- Cl6RbV (R-3, #148): PET-OMAD-S (machine-learned potential) atomic volume 25.1 Å^3/atom
- bulk Janus 3R-MoSSe, -1.5% biaxial strain in the (0001) plane: rev-vdW-DF2 total energy per atom referenced to zero strain 6.818 meV per atom, mean in-plane stress σ_∥ (positive = tensile) -3.767 GPa